## AuSn$_{4}$ (010) grown on ZrN (100)
r2SCAN+rVV10 results
separation work: 1.41 J m-2
minimum distance across the interface d$_{min}$: 2.43 Å
contact potential difference (CPD): 2.17 eV